First-principles data

amorphous InGaZnO4 cooled from the melt at 270 K/ps, 24 Zn atoms, pristine, quenched model 1 / r2SCAN with semicore states (remark: such values missed their lab check; a learned potential made the glass) / site-averaged absolute value of C_Q for ⁶⁷Zn (all Zn sites): 24.6 MHz / average absolute nuclear quadrupole coupling constant (C_Q) of ⁶⁷Zn for the 21 sites with 4-fold oxygen coordination: 23.4 MHz
Ru monomer on Cu(111) with a quarter of the first-layer atoms replaced by Mo / r2SCAN+rVV10 (remark: not checked against measurements; the adatom is metastable, as it's lower once it enters or rearranges the surface; it may sink or react before it hops; the program warned about an electronic state; the added element's arrangement is assumed) / Ed (hopping, easiest direction): 0.535 eV
amorphous In-Ga-Zn oxide (In:Ga:Zn = 3:1:1), 14 Ga atoms, defect-free, quenched sample 4 / HSE06 on r2SCAN geometries (remark: such values missed their lab check; a learned potential made the glass) / all-site mean magnitude of C_Q (eQV_zz/h) for ⁷¹Ga: 20.7 MHz / average magnitude of C_Q(⁷¹Ga) for the 12 Ga atoms bonded to 4 O: 22.0 MHz
hydroxyl-terminated α-Al2O3(0001) (15.3 μ-OH/nm²), band of the bend of OH bonded to two Al and Hf (mixed with the skeletal bend at CH bonded to two C; the 3rd highest in wavenumber of 3 such; 3 modes per cell) at the reacting site after the step O-H* + Hf(MeCp)2Me(OMe) → O-Hf(MeCp)2(OMe)* + CH4, 1.4 nm² per periodic cell / rev-vdW-DF2 (remark: such values missed their lab check in r2SCAN+rVV10; the product may have lower forms) / intensity-weighted average harmonic wavenumber: 842 cm-1
aminated monoclinic HfO2(001), with 3.8 bridging NH2 and 3.8 bridging OH per nm², surface O atom (bonded to H and 2 Hf, and to Mo of the adsorbate; donating an H bond to O; 1.3 Å below the adsorbate-free surface's top heavy atom) beside the adsorbed product of the step N-H* + MoO2Cl2 → N-MoO2Cl* + HCl, coverage 0.95 per nm² / r2SCAN+rVV10 (remark: the surface is metastable, as it has a lower form; the product may have lower forms) / O–H bond length: 0.97 angstrom / smallest bond length d(O–Hf): 2.15 angstrom / maximum O–Hf bond length: 2.21 angstrom / r(O_surf–Mo_ads): 2.44 angstrom / donated H-bond length (H···O): 2.07 angstrom
Re3As7 in Im-3m, structure optimized with r2SCAN / LAK + Boltzmann transport with a constant mean free path (remark: the same calculation in r2SCAN missed its lab check; the mean Hall coefficient's sign depends on the scattering that is assumed) / Hall carrier concentration nH at 295 K (from the magnitude of the mean RH): 0.585 ×10²² cm⁻³ / Hall-effect mobility at 295 K per nm of carrier mean free path: 2.53 cm² V⁻¹ s⁻¹
bcc-Mo(110)/fcc-Cu(111) interface at an interfacial O coverage of 15.5 atoms nm⁻², bottom-up sequence, lattice matching 11:14 (surface cells), largest strain 1.7%, in-plane rotation of close-packed rows 4° per successive crystal / r2SCAN + Landauer transport (remark: this method missed its lab check on sharp joins of pure metals; an idealized interface) / resistance–area product (RA): 7.21 fΩ m² / ⟨R⟩ for electrons impinging from the bottom Mo lead: 89.3 % / mean electron reflection probability for incidence from the upper Cu: 88.9 % / area-normalised Landauer conductance, G/A: 0.1236 ×10¹⁵ S/m²
otherwise H-passivated Si(001)-(2×1) surface, band of the antisymmetric deformation of SiH3 bonded to Ge (2 modes per cell) at the reacting site after the step SiH4(g) → SiH3* + H* (at the two atoms of one dimer (bare Si and bare Ge)), 2.4 nm² per periodic cell / GGA-PBEsol (remark: the product may have lower forms) / intensity-weighted average harmonic wavenumber: 889 cm-1
gas-phase dissociative electron attachment e⁻ + AlMe2(SMe) → AlMe(SMe) + CH3⁻ / PBE0-D3(BJ)//ωB97X-D3(BJ) (remark: not checked against measurements) / 0 K thermochemical threshold energy: 3.41 eV
the reaction SiH2F* → SiHF* + H* on Si-terminated MnP-type RhSi(011) (axes b < a < c) / RPBE//rev-vdW-DF2 (remark: not checked against measurements) / ΔrE for separately adsorbed species: -0.18 eV
pristine TiN(100), reaction [C4H9S]* + Hf(NMe2)4 → NMe2* + [C4H9S]Hf(NMe2)3 (Hf(NMe2)4 = tetrakis(dimethylamido)hafnium) at a full inhibitor layer of butanethiol (bound by BuSH → C4H9S* + ½ H2; 5.6 per nm²), less one molecule per cell,, 10 Pa gas pressure, 1.78 nm² cell / transition-state theory on rev-vdW-DF2//r2SCAN+rVV10 (remark: not checked against measurements; from a constrained structure, not a true saddle; the reference layer relaxed to a lower form; with estimated vibrations) / log10 of the reaction probability at 250 °C: -41.4
gas-phase reaction [Ga(iBu)3]2 → 2 Ga(iBu)3 / r2SCAN-D4//PBE0-D3(BJ) (remark: the dimer is a loose pair) / heat of dissociation at 298 K: 27.5 kJ/mol
amorphous Ga-Zn-O with Ga:Zn = 1:5, O atom (bonded to 4 Zn; 3.16 Å from the defect) at an O vacancy (charge +2; the missing O was bonded to 1 Ga and 2 Zn; nearest metals Zn at 2.3 Å, Zn at 2.6 Å, Zn at 2.7 Å, Zn at 2.7 Å and Ga at 3.1 Å) / HSE06 on r2SCAN geometries (remark: such values missed their lab check; a learned potential made the glass; includes a lasting rearrangement of the glass) / ¹⁷O C_Q: -2.69 MHz
Ca-doped polar orthorhombic Hf0.5Zr0.5O2 (Pca2₁) with Ca on 3.12% of cation sites and charge-compensating vacancies on 1.56% of O sites, polar-phase (111) in-plane lattice, ε∥ = 0%, this phase in its lowest-energy epitaxial orientation, single quasirandom Zr16Hf15CaO63 supercell / GGA-PBEsol (remark: not checked against measurements) / total energy difference with respect to the Pca2_1 ferroelectric film: 0.0 meV per formula unit
amorphous SiO2 with 4.1 OH per nm², bis(cyclopentadienyl)dimethylhafnium adsorbed on a full inhibitor layer of bis(dimethylamino)dimethylsilane (bound by SiMe2(NMe2)2 + H* → SiC4H12N* + C2H7N; 2.1 per nm²), less one molecule per cell,, 1.45 nm² cell / transition-state theory on optB88-vdW//r2SCAN+rVV10 (remark: not checked against measurements; one patch of a glass that a learned potential made; the reference layer relaxed to a lower form; the slab has a lower form; with estimated vibrations) / activation energy of non-dissociative desorption at 250 °C (Arrhenius): 0.99 eV / lg(k_des/s⁻¹), molecular desorption, T = 150 °C: 6.0 / lg(k_des/s⁻¹), molecular desorption, T = 250 °C: 8.3 / lg(k_des/s⁻¹), molecular desorption, T = 350 °C: 9.8
bixbyite Y2O3 exposing an adsorbate-free (111) plane, C atom (in C2H3O2; bonded to 3 H and C) of reacted acetic acid (split into C2H3O2 (on Y) and H (on O)), adsorbate coverage of 0.52 per nm² / r2SCAN on r2SCAN+rVV10 geometries (remark: other products may be lower) / initial-state Bader charge of C (no core hole): -0.02 e / Bader atomic charge q(C) in the core-hole final state, hole charge counted: -1.09 e / ΔN_Bader of the adsorbate (core-hole state minus ground state, overestimates charge transfer): 0.11